Computed values

Q: What does r²SCAN + spin-orbit coupling give for BiMgO$_{3}$ (R3) (remark: The undoped crystal's own electrons and holes change the coefficient by 10 μV/K or more up to 10¹⁸ per cm³ at 900 K, and the second set's often at heavier doping and lower temperature too. Those values hang on the gap, and on giving electrons and holes the same relaxation time. r2SCAN usually makes a gap too narrow. HSE06 gives these bands a gap of 1.97 eV)?
A: The undoped electrical conductivity over relaxation time along the a axis at 900 K is 0.0035 ×10¹⁸ per Ω m s and the intrinsic σ/τ along c at 900 K is 0.0071 ×10¹⁸ per Ω m s.

Q: What does r2SCAN give for AgCuIn2Sn2S8 (Imm2) (at 300 K)?
A: The κ$_{lat}$ is 1.4 W m-1 K-1, the isotopically pure lattice thermal conductivity is 1.4 W m-1 K-1, the phonon thermal conductivity for a grain size of 100 nm is 1.0 W m-1 K-1, the lattice thermal diffusivity is 0.79 mm²/s, the constant-volume heat capacity is 1.75 MJ/(m³ K) and the heat-capacity-weighted anharmonic linewidth (% of frequency) is 5.1.

Task: estimate the r²SCAN and r²SCAN+rVV10 result for Ca$_{4}$Al$_{2}$(CO$_{3}$)(OH)$_{12}$·5H$_{2}$O (P1).
Answer: ε$_{∞}$ 2.50, ionic dielectric constant 3.85, refractive index n 1.58, birefringence Δn 0.032, below-gap reflectance 0.051 and electronic polarizability 32.9 Å³ per formula unit

Q: What does r²SCAN+rVV10 and r²SCAN give for BaSb$_{2}$F$_{12}$ (P-1)?
A: The strongest infrared line wavenumber is 625 cm^-1, the IR intensity of the most intense mode is 515 km/mol, the infrared intensity sum is 2735 km/mol and the highest polar LO phonon frequency is 722 cm^-1.

Task: estimate the r²SCAN+rVV10 and HSE06 result for MnC6H2O4N2·2H2O (P-1).
Answer: strongest infrared line wavenumber 3380 cm^-1, IR intensity of the most intense mode 4762 km/mol, infrared intensity sum 16019 km/mol and highest polar LO phonon frequency 3443 cm^-1

Task: estimate the r²SCAN+rVV10 result for La$_{3}$GeS$_{6}$ (Cmc2$_{1}$).
Answer: ΔH$_{f}$ -1.93 eV per atom

Q: What does r2SCAN give for ScGa$_{7}$N$_{8}$ (Cm)?
A: The conduction band edge slope dE_c/dT at 300 K with fixed lattice parameters is -0.17 meV/K, the ZPR_c at fixed lattice constants is -88 meV and the electron–phonon renormalisation of the conduction band minimum at 300 K with fixed lattice parameters is -117 meV.

Q: What does r2SCAN give for Cr$_{2}$ZrO$_{8}$ (Pmn2$_{1}$)?
A: The peak electromechanical coupling k² of the shear thickness mode is 1.1 %, the largest thin-film piezoelectric coefficient e$_{31}$,f is 0.23 C m⁻² and the maximum energy harvesting figure of merit is 0.45 GPa.